- hexagonal Ge1 Ir1 Ta1 (No. 187): HSE06 density of states within about 0.2 eV of the Fermi level 0.162 states/eV per atom
- hexagonal Br1 Cl2 Cs1 (No. 194): PET-MAD-S 1.6 (machine-learned potential) (remark: doubtful: it relaxed to a cell whose proportions differ from the given one's by over 8%) elastic constant C11 23.51 GPa, elastic constant C12 5.84 GPa, elastic constant C13 -1.12 GPa, elastic constant C33 13.39 GPa, elastic constant C44 -1.67 GPa